Task: estimate the DFT-r2SCAN result for Mg$_6$Rh$_5$Ga (No. 71).
Answer: heat of formation -0.49 eV per atom

Task: estimate the DFT-r2SCAN result for AuGe(PO$_4$)$_2$ (No. 12).
Answer: heat of formation -1.76 eV per atom

Task: estimate the r²SCAN+rVV10 result for P$_2$H (No. 12).
Answer: heat of formation 0.00 eV per atom
Experimentally, P2H (phase not stated) has a formation enthalpy of 0.04982 eV/atom (298 K).

Task: estimate the r²SCAN+rVV10 result for Ba$_3$Sb$_2$O (No. 55).
Answer: heat of formation -1.79 eV per atom

Task: estimate the DFT-r2SCAN result for CoNi2ZnN (P4/mmm).
Answer: heat of formation -0.14 eV per atom

Task: estimate the r²SCAN+U+rVV10 result for BaMnO$_2$At (No. 63).
Answer: heat of formation -2.23 eV per atom

Task: estimate the r²SCAN+rVV10 result for C$_9$H$_{27}$Si$_3$Sn (No. 155).
Answer: heat of formation -0.19 eV per atom

Task: estimate the DFT-r2SCAN result for Ca4Au3Si (Pmm2).
Answer: heat of formation -0.73 eV per atom

Q: What does r²SCAN+U give for LiNi(SO$_4$)$_2$ (No. 1)?
A: The heat of formation is -1.53 eV per atom.

Task: estimate the DFT-r2SCAN result for CsHg(NO3)Cl2 (P63/mmc).
Answer: heat of formation -0.98 eV per atom

Task: estimate the r²SCAN+rVV10 result for K$_3$GdI$_6$ (No. 5).
Answer: heat of formation -1.63 eV per atom

Q: What does DFT-r2SCAN give for TaMoIr2 (I4/mmm)?
A: The heat of formation is -0.49 eV per atom.

Task: estimate the DFT-r2SCAN result for SrCu$_3$Al$_5$ (No. 63).
Answer: heat of formation -0.28 eV per atom

Q: What does r²SCAN+U+rVV10 give for K$_2$MnInBr$_6$ (No. 2)?
A: The heat of formation is -1.42 eV per atom.

Task: estimate the r²SCAN+U+rVV10 result for triclinic lithium silver manganese bromide (Li₂AgMnBr₆) (P1).
Answer: heat of formation -1.13 eV per atom

Task: estimate the r²SCAN+rVV10 result for TlPbYBr$_6$ (No. 163).
Answer: heat of formation -1.49 eV per atom

Task: estimate the DFT-r2SCAN result for Ag$_4$InGa$_4$ (No. 137).
Answer: heat of formation 0.04 eV per atom

Q: What does DFT-r2SCAN give for CdFeCr$_4$S$_8$ (No. 216)?
A: The heat of formation is -0.97 eV per atom.

Task: estimate the DFT-r2SCAN result for V$_5$Mn$_6$Ga (No. 71).
Answer: heat of formation -0.26 eV per atom

Q: What does DFT-r2SCAN give for Ba$_3$Np$_2$PuO$_9$ (No. 12)?
A: The heat of formation is -3.37 eV per atom.

Task: estimate the r²SCAN+rVV10 result for CsInGa$_2$I$_8$ (No. 148).
Answer: heat of formation -0.79 eV per atom

Task: estimate the r²SCAN+U result for Ni$_2$PaRuO$_8$ (No. 65).
Answer: heat of formation -1.84 eV per atom

Q: What does DFT-r2SCAN give for Sr$_2$Au$_2$Ge$_3$ (No. 63)?
A: The heat of formation is -0.59 eV per atom.

Task: estimate the DFT-r2SCAN result for MgNb$_2$Ir$_3$Sb$_3$ (No. 9).
Answer: heat of formation -0.69 eV per atom